Ge vacancy near the SiO₂/Ge(001) interface, site with 4 bonded Ge neighbours, 4.9 Å into Ge from interface 1 / HSE (remark: one site in one model; one charge is only metastable; not converged with the cell's size; this method missed its lab check) / charge transition level above the Ge VBM for -2 → -3, at the fixed geometry of the initial charge state 0.81 eV / reorganization energy in the final charge state, q = -2 → -3 0.12 eV / charge transition level above the Ge VBM for -3 → -2, at the fixed geometry of the initial charge state 0.64 eV / reorganization energy in the final charge state, q = -3 → -2 0.06 eV / ΔQ (-2/-3) 2.0 amu^½ Å